Computed values

DFT-PBEsol predicts that Co4Ge3SiY4 in I4mm has a longitudinal sound velocity v_l (polycrystalline) of 5.215 km s⁻¹, a transverse acoustic velocity v_T in polycrystalline form of 2.963 km s⁻¹ and a Θ_D (elastic) of 379.1 K.
PET-OMAD-S (machine-learned potential) gives AgAl6Cu in Fm-3m a longitudinal sound velocity v_l (polycrystalline) of 5.635 km s⁻¹, a transverse acoustic velocity v_T in polycrystalline form of 2.789 km s⁻¹ and a Θ_D (elastic) of 374.9 K.
DFT-PBEsol gives Sc6Bi2SbS3 in C2/m a longitudinal sound velocity v_l (polycrystalline) of 4.894 km s⁻¹, a transverse acoustic velocity v_T in polycrystalline form of 2.710 km s⁻¹ and a Θ_D (elastic) of 326.4 K.
MACE-MPA-0 (machine-learned potential) gives Au7Fe in Fm-3m (remark: not the ground state) a longitudinal sound velocity v_l (polycrystalline) of 2.987 km s⁻¹, a transverse acoustic velocity v_T in polycrystalline form of 1.085 km s⁻¹ and a Θ_D (elastic) of 141.0 K.
DFT (LDA) gives O4Pb3Sr in Pm-3m a longitudinal sound velocity v_l (polycrystalline) of 4.357 km s⁻¹, a transverse acoustic velocity v_T in polycrystalline form of 2.313 km s⁻¹ and a Θ_D (elastic) of 300.7 K.
DFT-PBEsol gives LuRu2RhB2 in Cmmm a longitudinal sound velocity v_l (polycrystalline) of 6.064 km s⁻¹, a transverse acoustic velocity v_T in polycrystalline form of 3.312 km s⁻¹ and a Θ_D (elastic) of 471.9 K.
DFT-PBEsol predicts that Sc8Zr2ZnHg in I4/mmm has a longitudinal sound velocity v_l (polycrystalline) of 4.763 km s⁻¹, a transverse acoustic velocity v_T in polycrystalline form of 2.637 km s⁻¹ and a Θ_D (elastic) of 312.2 K.
DFT-PBEsol gives AlAsIn4P4 in Imm2 a longitudinal sound velocity v_l (polycrystalline) of 4.955 km s⁻¹, a transverse acoustic velocity v_T in polycrystalline form of 2.699 km s⁻¹ and a Θ_D (elastic) of 307.2 K.
DFT-PBEsol gives WRuN in C2/m a longitudinal sound velocity v_l (polycrystalline) of 6.145 km s⁻¹, a transverse acoustic velocity v_T in polycrystalline form of 3.125 km s⁻¹ and a Θ_D (elastic) of 464.1 K.
optPBE-vdW gives Ba4Po3Te in Pm-3m a longitudinal sound velocity v_l (polycrystalline) of 2.877 km s⁻¹, a transverse acoustic velocity v_T in polycrystalline form of 1.644 km s⁻¹ and a Θ_D (elastic) of 151.6 K.
DFT-PBEsol predicts that Sc2SbTe in R3m has a longitudinal sound velocity v_l (polycrystalline) of 4.577 km s⁻¹, a transverse acoustic velocity v_T in polycrystalline form of 2.568 km s⁻¹ and a Θ_D (elastic) of 292.0 K.
DFT-PBEsol gives BaN2S2Sr4 in C2/m a longitudinal sound velocity v_l (polycrystalline) of 4.450 km s⁻¹, a transverse acoustic velocity v_T in polycrystalline form of 2.409 km s⁻¹ and a Θ_D (elastic) of 272.9 K.
PBEsol+D4 gives Al2As4BGa in Pmm2 a longitudinal sound velocity v_l (polycrystalline) of 5.750 km s⁻¹, a transverse acoustic velocity v_T in polycrystalline form of 3.312 km s⁻¹ and a Θ_D (elastic) of 404.3 K.
DFT-PBEsol gives Lu3ScIn4 in I4/mmm a longitudinal sound velocity v_l (polycrystalline) of 3.527 km s⁻¹, a transverse acoustic velocity v_T in polycrystalline form of 1.942 km s⁻¹ and a Θ_D (elastic) of 225.7 K.
DFT-PBEsol predicts that Lu2O6ScSn3 in C2/m has a longitudinal sound velocity v_l (polycrystalline) of 5.013 km s⁻¹, a transverse acoustic velocity v_T in polycrystalline form of 2.623 km s⁻¹ and a Θ_D (elastic) of 348.2 K.
PET-MAD-S 1.6 (machine-learned potential) gives KNaCdSn in F-43m a longitudinal sound velocity v_l (polycrystalline) of 3.099 km s⁻¹, a transverse acoustic velocity v_T in polycrystalline form of 1.733 km s⁻¹ and a Θ_D (elastic) of 191.5 K.
PET-MAD-S 1.6 (machine-learned potential) predicts that Cu7In in Fm-3m has a longitudinal sound velocity v_l (polycrystalline) of 4.616 km s⁻¹, a transverse acoustic velocity v_T in polycrystalline form of 2.420 km s⁻¹ and a Θ_D (elastic) of 345.5 K.
PET-OMAD-S (machine-learned potential) gives half-Heusler TiIrAs in F-43m a longitudinal sound velocity v_l (polycrystalline) of 4.617 km s⁻¹, a transverse acoustic velocity v_T in polycrystalline form of 2.182 km s⁻¹ and a Θ_D (elastic) of 284.6 K.
DFT-r2SCAN predicts that Au4RhRu3 in C222 has a longitudinal sound velocity v_l (polycrystalline) of 4.491 km s⁻¹, a transverse acoustic velocity v_T in polycrystalline form of 2.105 km s⁻¹ and a Θ_D (elastic) of 283.8 K.
DFT-r2SCAN predicts that Au2OS3Y2 in Pm (remark: doubtful: it relaxed to a cell whose proportions differ from the given one's by over 8%) has a longitudinal sound velocity v_l (polycrystalline) of 2.967 km s⁻¹, a transverse acoustic velocity v_T in polycrystalline form of 1.334 km s⁻¹ and a Θ_D (elastic) of 158.7 K.
SevenNet-0 (machine-learned potential) predicts that Ir7W in Fm-3m has a longitudinal sound velocity v_l (polycrystalline) of 4.581 km s⁻¹, a transverse acoustic velocity v_T in polycrystalline form of 2.106 km s⁻¹ and a Θ_D (elastic) of 288.0 K.
DFT-PBEsol predicts that Mg3Rh2Ni in Cmmm has a longitudinal sound velocity v_l (polycrystalline) of 5.505 km s⁻¹, a transverse acoustic velocity v_T in polycrystalline form of 3.036 km s⁻¹ and a Θ_D (elastic) of 414.8 K.
DFT-PBEsol gives B2CuHf2 in Cmmm a longitudinal sound velocity v_l (polycrystalline) of 5.395 km s⁻¹, a transverse acoustic velocity v_T in polycrystalline form of 3.150 km s⁻¹ and a Θ_D (elastic) of 449.0 K.
DFT-PBEsol predicts that Ir6MoV in Fm-3m has a longitudinal sound velocity v_l (polycrystalline) of 5.941 km s⁻¹, a transverse acoustic velocity v_T in polycrystalline form of 3.510 km s⁻¹ and a Θ_D (elastic) of 480.6 K.
BEEF-vdW gives AuCo2Hf in P4/mmm a longitudinal sound velocity v_l (polycrystalline) of 4.645 km s⁻¹, a transverse acoustic velocity v_T in polycrystalline form of 2.620 km s⁻¹ and a Θ_D (elastic) of 355.3 K.
DFT-PBEsol gives As4Ge2MgZn in I-4 a longitudinal sound velocity v_l (polycrystalline) of 4.671 km s⁻¹, a transverse acoustic velocity v_T in polycrystalline form of 2.551 km s⁻¹ and a Θ_D (elastic) of 295.8 K.
DFT-PBEsol predicts that CuLiSc4 in Cmmm has a longitudinal sound velocity v_l (polycrystalline) of 5.418 km s⁻¹, a transverse acoustic velocity v_T in polycrystalline form of 2.985 km s⁻¹ and a Θ_D (elastic) of 365.8 K.
DFT-r2SCAN predicts that Ag4Mg2S3Se5Si2 in P1 has a longitudinal sound velocity v_l (polycrystalline) of 4.049 km s⁻¹, a transverse acoustic velocity v_T in polycrystalline form of 1.851 km s⁻¹ and a Θ_D (elastic) of 216.3 K.
DFT-PBEsol gives LaMo10Sc in I4/mmm a longitudinal sound velocity v_l (polycrystalline) of 5.475 km s⁻¹, a transverse acoustic velocity v_T in polycrystalline form of 2.917 km s⁻¹ and a Θ_D (elastic) of 380.7 K.
PET-OMAD-S (machine-learned potential) gives cubic GaSb (at p = 2 GPa) a longitudinal sound velocity v_l (polycrystalline) of 3.991 km s⁻¹, a transverse acoustic velocity v_T in polycrystalline form of 2.126 km s⁻¹ and a Θ_D (elastic) of 234.4 K. Measurements on GaSb (F-43m) at ambient pressure find a longitudinal speed of sound of 4.3 km/s, a transverse speed of sound of 2.52 km/s and a Debye temperature of 265 K.
PET-OMAD-S (machine-learned potential) predicts that rock-salt InP in Fm-3m has a longitudinal sound velocity v_l (polycrystalline) of 4.689 km s⁻¹, a transverse acoustic velocity v_T in polycrystalline form of 2.523 km s⁻¹ and a Θ_D (elastic) of 307.1 K. As measured, InP (F-43m) has a longitudinal speed of sound of 5.16 km/s. As measured, InP (zincblende, F-43m) has a transverse speed of sound of 3.103 km/s (300 K, one of two shear modes) and a Debye temperature of 321 K (300 K).
DFT-PBEsol predicts that Co2NiPt in P4/mmm has a longitudinal sound velocity v_l (polycrystalline) of 5.563 km s⁻¹, a transverse acoustic velocity v_T in polycrystalline form of 3.067 km s⁻¹ and a Θ_D (elastic) of 447.9 K.